Simulation summary

BaTeI (Immm, orthorhombic); PBEsol; E_f: -1.60 eV/atom
NbNi2 (P6/mmm, hexagonal); PBEsol; E_f: -0.17 eV/atom
SrAu2Si2 (I4/mmm, tetragonal); r2SCAN; E_f: -0.52 eV/atom
Ag2TlPO4 (I-42m, tetragonal); PBEsol; E_f: -1.23 eV/atom
Ba2MgAl7 (P-4m2); OFR2; E_f: -0.28 eV/atom
Rh2PtAl3 (P4/mmm, tetragonal); PBEsol; E_f: -1.03 eV/atom
CrGa2Te4 (P-3m1, trigonal); r2SCAN+rVV10; E_f: -0.37 eV/atom
fluorite-type SnO2; HSE06; E_f: -1.38 eV/atom [measured: SnO2 (P42/mnm): formation enthalpy = -138.1 kcal/mol, or -1.996 eV/atom (291 K)]
LaPdSn2Si (I4mm); rev-vdW-DF2; E_f: -0.52 eV/atom
HfWGe2Si2 (P4mm, tetragonal); revTPSS; E_f: -0.39 eV/atom
CaBeF4 (I4_1/a, tetragonal); SevenNet-0 (machine-learned potential); E_f: -3.58 eV/atom
MgCd2ZnSe4 (P-42m, tetragonal); LDA (remark: doubtful: it includes the strain energy of another functional's geometry); E_f: -0.72 eV/atom
Mg2LaAg (F-43m); r2SCAN; E_f: -0.19 eV/atom
Al3BN2As2 (Cm, monoclinic); HSE06; E_f: -0.59 eV/atom
ScYAl2N4 (P2/m); PBEsol; E_f: -1.51 eV/atom
Tl2MgGeS4 (I-42m); r2SCAN; E_f: -0.79 eV/atom